First-principles data

crystal  case  theory  remark  potential energy relative to the slab at rest and the projectile at infinity [eV]
reconstructed amorphous SiO₂ with F  one impact of a neutral 25 eV Ar atom, incident along the normal, aimed at a point 0.1 Å from the highest atom, which is F, on a line that passes 0.10 Å from F 0.8 Å above the top and 1.02 Å from Si 0.4 Å below the top, slab at 0 K, at the moment of the greatest force on the projectile  r²SCAN  not checked against measurements; one trajectory, not a mean; a learned potential made the glass  10.17